| Compound | Space group | System | Functional | Result |
|---|---|---|---|---|
| GaAl₂As₃ | P3m1 | (10-10) biaxial strain, ε = -1% | r2SCAN | c-axis lattice parameter 9.725 Å; calculated density 4.283 g/cc; average nearest-neighbor distance 2.440 Å; min. As–1NN distance 2.438 Å; longest center-to-vertex distance in the As coordination polyhedron 2.457 Å; out-of-plane strain normal to (10-10) 0.619 % |
| Zn₃S₂Se | I-4m2 | (100) biaxial strain, ε = -1.5% | r2SCAN | c-axis lattice parameter 16.20 Å; calculated density 4.649 g/cc; average nearest-neighbor distance 2.342 Å; min. Se–1NN distance 2.413 Å; longest center-to-vertex distance in the Se coordination polyhedron 2.420 Å; out-of-plane strain normal to (100) 1.178 % |